DFT results

We ran PET-OMat-S (machine-learned potential) on the Fe-Co-Pt compound FeCoPt2 (space group Cmmm, no. 65) ([001], [010] shear strain component = +1.5%) and found that its energy relative to the unstrained cell is 1.083 meV/atom and its shear stress is 1.673 GPa.
We ran SevenNet-0 (machine-learned potential) on a free-standing 2D crystal of tungsten ditelluride (strained -0.8% along both in-plane axes) and found that its energy relative to the unstrained cell is 1.035 meV/atom and its mean in-plane stress, positive in tension is -0.571 N/m.
When manganese nickel oxide (MnNi3O4) (space group P2/m, no. 10) (under biaxial strain of +2% in the (001) plane, other dimensions fixed) is calculated with rigid-ion Morse (force field), the energy relative to the unstrained cell is 9.062 meV/atom and the mean in-plane stress, positive in tension is 7.079 GPa.
When magnesium zinc oxide (MgZnO2) (space group R3m, no. 160) (+1.2% equibiaxial strain in (0001)) is calculated with PBEsol+D3(BJ), the energy relative to the unstrained cell is 2.385 meV/atom and the mean in-plane stress, positive in tension is 3.018 GPa.
We ran CHGNet 0.3.0 (machine-learned potential) on CdZnSSe (space group P3m1, no. 156) (-1% equibiaxial strain in (0001)) and found that its energy relative to the unstrained cell is 1.331 meV/atom and its mean in-plane stress, positive in tension is -0.757 GPa.
We ran PET-OMAD-S (machine-learned potential) on hafnium zirconium carbide (HfZrC2) (space group R-3m, no. 166) (+1.6% equibiaxial strain in (11-20)) and found that its energy relative to the unstrained cell is 8.913 meV/atom and its mean in-plane stress, positive in tension is 7.338 GPa.
We ran MACE-MPA-0 (machine-learned potential) on IrMoO5 (space group Amm2) (+2.4% biaxial strain in the (001) plane) and found that its energy relative to the unstrained cell is 18.62 meV/atom and its mean in-plane stress, positive in tension is 8.687 GPa.
When ZrTa3Nb4N8 (space group P3m1) (+1.5% biaxial strain in the (0001) plane) is calculated with PET-OMAD-S (machine-learned potential), the energy relative to the unstrained cell is 7.856 meV/atom and the mean in-plane stress, positive in tension is 7.776 GPa.